(110) Hf₂CN surface (#123), film 9.1 angstroms in thickness | SevenNet-l3i5 (machine-learned potential) | surface formation energy: 1.56 J/m²